First-principles data

Task: estimate the SevenNet-0 (machine-learned potential) result for B20 RuGe [P213] (-1% axial strain in the [110] direction).
Answer: energy relative to the unstrained cell 0.147 meV/atom and uniaxial stress, positive in tension -0.462 GPa

Task: estimate the DFT-PBEsol result for chalcopyrite ZnGeAs2 [I-42d] (+2.4% biaxial strain in the (001) plane).
Answer: energy relative to the unstrained cell 7.963 meV/atom and mean in-plane stress, positive in tension 2.297 GPa

Task: estimate the DFT-PBEsol result for zinc blende mercury selenide (-1% equibiaxial strain in (110)).
Answer: energy relative to the unstrained cell 1.324 meV/atom and mean in-plane stress, positive in tension -0.744 GPa

Task: estimate the GFN1-xTB (tight binding) result for rhombohedral SnSi7 [R3] (+3% equibiaxial strain in (0001)).
Answer: energy relative to the unstrained cell 16.15 meV/atom and mean in-plane stress, positive in tension 4.066 GPa

Q: What does DFT-r2SCAN give for tetragonal indium monoxide (InO) [I4/mmm] (+2% equibiaxial strain in (001))?
A: The energy relative to the unstrained cell is 7.791 meV/atom and the mean in-plane stress, positive in tension is 3.531 GPa.

Task: estimate the BEEF-vdW result for Sc4In3N7 [R3m] (-3% uniaxial strain along [0001]).
Answer: energy relative to the unstrained cell 11.26 meV/atom and uniaxial stress, positive in tension -9.567 GPa

Task: estimate the optB88-vdW result for galena (lead sulfide) (+1% strain along the [110] axis, no transverse cell relaxation).
Answer: energy relative to the unstrained cell 0.764 meV/atom and uniaxial stress, positive in tension 0.864 GPa

Q: What does DFT (LDA) give for In4Se5S [Cm] (+2.4% uniaxial strain along [010], other dimensions held)?
A: The energy relative to the unstrained cell is 4.494 meV/atom and the uniaxial stress, positive in tension is 2.418 GPa.

Q: What does DFT-PBEsol give for monoclinic AgAu2TeSe3I [Cm] (-1.5% axial strain in the [001] direction)?
A: The energy relative to the unstrained cell is 0.112 meV/atom and the uniaxial stress, positive in tension is -0.081 GPa.

Task: estimate the optB88-vdW result for GeSiC [Imm2] (+1.5% uniaxial strain along [100]).
Answer: energy relative to the unstrained cell 2.532 meV/atom and uniaxial stress, positive in tension 3.701 GPa

Q: What does rigid-ion Morse (force field) give for rutile tin dioxide [P42/mnm] (-1% equibiaxial strain in (110))?
A: The energy relative to the unstrained cell is 3.959 meV/atom and the mean in-plane stress, positive in tension is -5.412 GPa.

Task: estimate the DFT-r2SCAN result for tetragonal silver gallium selenide (AgGaSe2) [P-4m2] (+1.6% axial strain in the [110] direction).
Answer: energy relative to the unstrained cell 0.531 meV/atom and uniaxial stress, positive in tension 0.457 GPa